Calculated properties

HSE06 fit to orders, Monte Carlo predicts that NiSO4 (Cmcm) (transition: Néel) has a Néel temperature by the fit to orders in HSE06 of 24 K. Experimentally, it has a Néel temperature of 37 K (CrVO4 type).